{"formula": "RuO4(g) + 4 CH3CH(CH3)OH(g) → Ru(s) + 4 CH3C(CH3)O(g) + 4 H2O(g)", "xc": "RPBE//rev-vdW-DF2", "remark": "this method missed its lab check, putting depositions too far uphill", "ΔEel for the reaction [eV]": -3.63, "free energy of reaction, ΔGr, at 200 °C and a partial pressure of 1 bar for each gas [eV]": -6.43, "free energy of reaction, ΔGr, at 300 °C and a partial pressure of 1 bar for each gas [eV]": -6.96, "free energy of reaction, ΔGr, at 400 °C and a partial pressure of 1 bar for each gas [eV]": -7.50}